Calculated properties

Crystal  Symmetry  Case  Method  Remark  Result
aminated monoclinic HfO2(001), with 3.8 bridging NH2 and 3.8 bridging OH per nm²  -  Mo atom (in F5Mo; bonded to 5 F, and to O of the surface) of reacted MoF6 (split into F5Mo (on O) and F (on Hf)), coverage 0.95 per nm²  HSE06 ΔSCF on r2SCAN+rVV10 geometries  its lab check passed, but had no case like this; the surface is metastable, as it has a lower form; its calibration, in a metal, may not carry over; other products may be lower; less sure, as electrons probably drifted into a level that the hole pulls down; functionals disagree widely; less sure for a transition metal in a compound  Mo 3d5/2 core-level binding energy (CLBE, from the surface's pre-adsorption vacuum level, aligned to one measured peak) 239.65 eV
interstitial H in amorphous In2O3 (in cells of 150 atoms)  -  avg. over sites  HSE06 + transition-state theory with r2SCAN prefactors  a learned potential made the glass; not checked against measurements  log10 of the proton hop rate (s⁻¹) to another O, lowest-barrier hop, charge state +1, 100 °C 3.8; log10 of the proton hop rate (s⁻¹) to another O, lowest-barrier hop, charge state +1, 250 °C 6.4; log10 of the proton hop rate (s⁻¹) to another O, lowest-barrier hop, charge state +1, 400 °C 7.9
antipolar Pbca phase of Hf₀.₅Zr₀.₅O₂ with Sc and V substituted on 9.38% and 9.38% of the cation sites, respectively  -  stress-free, Hf₁₃Zr₁₃Sc₃V₃O₆₄ SQS supercell, one configuration  r2SCAN+rVV10  -  volume per cation site 32.55 Å3
reaction Ir(cyclo[C(CHCH3)CHCHCHCH])(cod)* → Ir(cod)* + cyclo[C(CHCH3)CHCHCHCH]* on Al/Ir-terminated IrAl(110)  -  cod: 1,5-cyclooctadiene  harmonic transition-state theory on rev-vdW-DF2  this method missed its lab check on barriers; an adsorbate's ring lies on the surface, and has nearly left its metal  log10 of the rate constant of the forward reaction in s⁻¹ at 200 °C 12.3; log10 of the rate constant of the forward reaction in s⁻¹ at 300 °C 12.6; log10 of the rate constant of the forward reaction in s⁻¹ at 400 °C 12.8
a Si dangling bond (backed by two Si and one O) near the interface of HfO2 on Si(001)  -  0.6 Å into the Si from interface 2, the lower (001) face of Si against HfO2, total charge 0, reaction: Si• + H2O → Si-OH + H  RPBE  one path at one site in one model; the released atom ends up bonded, not free; more than one step, with one saddle converged; not checked against measurements  energy of the transition state relative to the final state 1.13 eV
C_O point defect close to the interface of amorphous HfO₂ on amorphous In₃GaZn₂O₈  -  0.5 Å into the a-In₃GaZn₂O₈ from interface 1  HSE06  one site in one model; one charge is only metastable; the glass itself may hold the carrier; the defect moves or rebonds away from this site; includes a wider rearrangement of the stack; this method missed its lab check  thermodynamic transition level ε(+6/+4) relative to the valence band maximum of amorphous In₃GaZn₂O₈ 2.89 eV; thermodynamic transition level ε(+6/+2) relative to the valence band maximum of amorphous In₃GaZn₂O₈ 2.52 eV
Ar at the Cu(111)/β-Si₃N₄(0001) coincidence interface  -  A = 0.50 nm² per solute, coincidence lattice of 9:1 surface meshes, azimuthal rotation 0°, Si₃N₄ strained by -0.3% and -0.3%  PBEsol  the same calculation in r2SCAN missed its lab check; an idealized interface, with no sites tried inside the Si3N4; the conductor would break within itself first; the fracture surfaces are metastable; includes a transfer of charge that parted faces wouldn't have  solute-induced change in the work of separation per solute atom in the Rice-Wang model, solute on the Si₃N₄ side after fracture (negative = embrittling) -3.72 eV
amorphous In-Zn oxide (In:Zn = 2:1)  -  O atom (bonded to 2 In and 2 Zn at 1.89 to 2.48 Å), defect-free, quenched sample 3  LAK on r2SCAN geometries  such values missed their lab check; a learned potential made the glass  electric quadrupole coupling constant C_Q of the O-17 nucleus 1.71 MHz
Mg at the [1-100](11-24) STGB in hcp Ru (tilt axis [1-100], boundary plane (11-24))  -  solute at the most compressed Ru site of the GB, 1 atom per 0.65 nm²  r2SCAN  this method missed its lab check  segregation energy relative to a substitutional site in bulk Ru (negative = favorable segregation) -0.23 eV
bare Si₀.₅Ge₀.₅(100) with buckled dimers (p(2×2))  -  etch step (*Ge)2(*SiCl)GeCl → the surface without it + GeCl2(g) (GeCl2 leaving, with its neighbour's Cl; once the site has reacted with 1 Cl2), supercell cross-section 1.22 nm²  rev-vdW-DF2//r2SCAN+rVV10  not checked against measurements; one random arrangement of the alloy; other bonds change too  reaction energy (to the separated products, at the best site found) 3.83 eV
ZnO  P63mc  wurtzite structure, in uniaxial strain normal to (0001), lateral lattice held  r2SCAN  -  elastic strain energy per atom under a tensile strain of 15% 163.6 meV/atom; elastic strain energy per atom under a tensile strain of 18% 204.2 meV/atom
all-amorphous ZrO₂-on-SiO₂ stack  -  Zr atom (bonded to 5 O at 1.94 to 2.24 Å and 1 Si at 2.88 Å; 2.0 Å from the defect's centre; 1.3 Å into the amorphous ZrO2 from the interface) at an O vacancy (charge 0; 0.3 Å into the amorphous ZrO2 from the interface) in a stack  r2SCAN ΔSCF on HSE06 geometries  atoms' shifts narrowly missed their lab check; one small model of the interface  XPS binding-energy shift of Zr 3d from the same atom's defect-free value -0.30 eV
splitting of surface-bound SiH₂I₂ into surface-bound SiHI₂ and one hydrogen adatom on the Si termination of C54-TiSi₂(111) precovered with CH₃ at an areal density of 10.3 nm⁻²  -  cell cross-section 1.36 nm^2  rev-vdW-DF2  this method missed its lab check on clean surfaces' barriers; the layer has a lower arrangement that the search missed; the surface itself rearranges; counts from the reactant's rearranged layer; may include a further rebuilding of the surface; the barrier may be too low, as DFT didn't follow the whole path  TS energy vs. gas-phase reactant 0.98 eV
CHCHCHC adsorbed on Mo/Si-terminated tetragonal MoSi2(110)  -  -  RPBE//rev-vdW-DF2  the same calculation in rev-vdW-DF2 missed its lab check  formation energy w.r.t. CH₄(g) + H₂(g) 5.29 eV
Q³ α-cristobalite SiO₂(101) surface (4.9 SiOH nm⁻²)  -  band of the O-H stretch of weakly hydrogen-bonded OH bonded to Si (the lower in wavenumber of 2 such; one mode per cell) at the reacting site before the step O-SiMe3* + ZrCl4 → O-ZrCl3* + SiMe3Cl (earlier: SiMe3(NMe2) binds at O-H and loses NMe2 as HNMe2), supercell cross-section 1.6 nm²  r2SCAN+rVV10  such values missed their lab check in r2SCAN+rVV10  harmonic vibrational frequency 3696 cm-1; harmonic wavenumber with deuterium substituted for hydrogen 2692 cm-1
ZrB₂  P6/mmm, No. 191  Ta_Zr  r2SCAN  not checked against measurements; may not be converged with the cell's size  solution energy of Ta relative to bulk Ta and bulk Zr 1.01 eV
the reactant complex of the gas-phase oxidative addition Rh(Me-amd)(CO)2 + SiH2Cl2 → Rh(Me-amd)(SiH2Cl)Cl(CO)2  -  singlet; Me-amd: N,N'-dimethylacetamidinate  r2SCAN-D4//ωB97X-D3(BJ)  not checked against measurements  enthalpy relative to the separated reactants at 298 K -22.9 kJ/mol
hydrogenated amorphous silicon carbide (a-SiC:H, 42 at.% H, Si₄₀C₄₄H₆₀ cell)  -  reaction Si-C + HBr → Si-Br + H-C of one molecule with one Si-C bond, at one 1.88 Å bond picked as typical, with the attacked Si bonded to 3 C and 1 Si, and the leaving C to 2 H and 2 Si at angles of 101°, 113° and 116° to the bond  r2SCAN+rVV10  barely checked against measurements; the glass is a bond-switching model; other bonds change too; probably about 0.2 eV too low, to judge by coupled cluster on molecules; a higher saddle may lie on the way  TS energy (relative to the isolated molecule and bare glass) 2.13 eV; activation energy relative to the molecule's lowest-energy state next to the bond 0.48 eV
gas-phase dissociative ionization e⁻ + Zr(NMe2)3(O2CH) → Zr(NMe2)2(O2CH)⁺ + NMe2 + 2 e⁻  -  -  PBE0-D3(BJ)//ωB97X-D3(BJ)  not checked against measurements  0 K thermochemical threshold energy 8.80 eV
β-Si₃N₄  -  Mg_Si-Al_Si associate, charge 0, spin 1/2, about C1 symmetry, nucleus: N with 3 Si at 1.72 to 1.73 Å, 2.74 Å from the atom with the most spin  HSE06  -  ¹⁴N HFC principal value Aii (lowest in magnitude) -0.84 MHz; nitrogen-14 hyperfine interaction tensor eigenvalue with the middle absolute value -0.86 MHz; largest-magnitude principal component of the nitrogen-14 hyperfine interaction 5.89 MHz; core contribution to A_iso(¹⁴N) -2.06 MHz
amorphous oxide with a metal composition of In:Ga:Zn = 3:1:2  -  Zn atom (bonded to 4 O; 3.46 Å from the defect) at interstitial H (charge -1; as a hydroxyl; nearest metals Ga at 2.3 Å, Zn at 2.5 Å, In at 2.6 Å, In at 2.8 Å and Zn at 2.8 Å)  LAK on r2SCAN geometries  such values missed their lab check; a learned potential made the glass; it may ionize in a larger cell; metals trap two of the electrons, and in HSE06 such forms are almost never as stable as charge +1  ⁶⁷Zn quadrupolar coupling constant C_Q 12.7 MHz
amorphous In-Ga-Zn oxide (In:Ga:Zn = 2:1:3)  -  O atom (bonded to 1 In, 1 Ga and 1 Zn at 1.89 to 2.12 Å), defect-free, quenched sample 7  LAK on r2SCAN geometries  such values missed their lab check; a learned potential made the glass  electric quadrupole coupling constant C_Q of the O-17 nucleus 5.36 MHz
GaN  -  V_N-Ca_Ga associate, charge +1, spin 1/2, about Cs symmetry, nucleus: N with 4 Ga at 1.90 to 1.97 Å, 1.9 Å from the atom with the most spin, mean of 2 alike  r2SCAN on HSE06 geometries  -  quadrupolar coupling constant CQ for nitrogen-14 0.77 MHz; ∫(ρ↑ − ρ↓) dV over the atom's Voronoi cell 0.034 electrons
gas-phase insertion TS for RuCl₂(CO)₃ + SiF₂ → Ru(SiClF₂)Cl(CO)₃  -  singlet pathway, elementary step 2 of 2  ωB97X-V  -  imaginary frequency magnitude 47 cm-1; Hirshfeld charge of the first reactant fragment 0.03 e
gas-phase dissociative ionization e⁻ + Mg(EtCp)F → MgF⁺ + EtCp + 2 e⁻  -  -  B2GP-PLYP-D3(BJ)//ωB97X-D3(BJ)  not checked against measurements  0 K thermochemical threshold energy 11.36 eV
HfO₂/SiO₂ gate stack on Si₀.₇₅Ge₀.₂₅(001) biaxially strained to Si  -  Si vacancy (charge -1; spin moment 1 μB; 1.7 Å into the Si0.75Ge0.25 from the Si0.75Ge0.25/SiO2 interface at the channel's upper face; nearest its centre are O at 1.3 Å, Si at 2.1 Å and Ge at 2.2 Å) in a stack  PBEsol on HSE06 geometries  atoms' shifts narrowly missed their lab check; one small model of the interface; the alloy is an ordered stand-in; atoms move off their sites  initial-state O 1s BE with the defect minus that without it, for one atom 3.5 Å from the defect center -0.08 eV; initial-state Si 2p BE with the defect minus that without it, for one atom 3.6 Å from the defect center 0.22 eV; initial-state Si 2p core-level shift (CLS) in binding energy due to the defect for a single atom at 3.7 Å from its centre (lower in value of 2 inequivalent sites there) -0.26 eV; initial-state Si 2p core-electron binding energy shift (ΔCEBE) induced by the defect on one atom lying 3.7 Å from its centre, the higher in value of 2 classes at that radius 0.15 eV; initial-state Si 2p BE with the defect minus that without it, for one atom 3.8 Å from the defect center -0.18 eV; initial-state Si 2p core-level shift (CLS) in binding energy due to the defect for a single atom at 3.9 Å from its centre (lower in value of 2 inequivalent sites there) -0.53 eV
HfZrO₄  Pc, No. 7  V_O-W_Hf associate, polar orthorhombic phase, Hf and Zr in alternate (001) planes, charge +3, spin 1/2, on the O site with 2 Hf and 2 Zr at a mean 2.19 Å, about C1 symmetry, nucleus: O with 1 W at 1.81 Å, 1 Hf at 2.38 Å and 1 Zr at 2.40 Å, 1.81 Å from the atom with the most spin  DD-PBE0 on HSE06 geometries  the sign means little, as η is near 1  ¹⁷O NQCC -0.98 MHz
AlHCl2 adsorbed on Al/Cu-terminated θ-CuAl2(101)  -  -  r2SCAN+rVV10//rev-vdW-DF2  the same calculation in rev-vdW-DF2 missed its lab check on binding energies  harmonic Gibbs free energy of adsorption at 10 Pa and 200 °C -0.32 eV; harmonic Gibbs free energy of adsorption at 10 Pa and 300 °C -0.06 eV; harmonic Gibbs free energy of adsorption at 10 Pa and 400 °C 0.19 eV
a single B adatom on bare RuAl(110)  -  -  rev-vdW-DF2  not checked against measurements  adatom adsorption energy, E_ads = E(slab+atom) − E(slab) − E(atom) -6.379 eV
NbSi₂  P6₂22, No. 180  free-standing [10-10] NW (diameter 0.58 nm), wire stoichiometry Nb₅Si₁₀, 15 atoms in the 1D unit cell  r2SCAN  partly reconstructed from the ideal cut  mean change in bond length after relaxation, relative to the as-cut structure 1.1 %; maximum wire width measured from nucleus to nucleus 4.8 Å
transition state of the gas-phase protolysis MoCp2Cl2 + N2H4 → Mo(NH2NH)Cp2Cl + HCl  -  singlet pathway, elementary step 2 of 2  ωB97X-D3(BJ)  -  hydrogen–chlorine distance for the bond that the reaction forms 1.30 Å; Mayer bond order for the hydrogen–chlorine bond established in the course of the reaction 0.91
clean Ge(111)-2×2 with adatoms  -  reaction GeCl4(g) → GeCl3* + Cl* (dissociative adsorption; GeCl3 goes to the Ge rest atom and Cl to the Ge adatom) at an adatom and the nearest rest atom (bare Ge and bare Ge), 1.66 nm² cell  rev-vdW-DF2//r2SCAN+rVV10  r2SCAN+rVV10 missed its lab check on barriers; the saddle may be that of another motion  activation energy from the adsorbed state 0.00 eV; TS energy vs. separated reactants -0.50 eV; ΔE‡_rev 1.26 eV; overall barrier height, largest energy difference between any state and a later, higher one 0.00 eV